First-principles data

[DFT-r2SCAN] Hf3TiSe8 [#1]: mean distance from Ti to its 7 nearest neighbours = 2.668 Å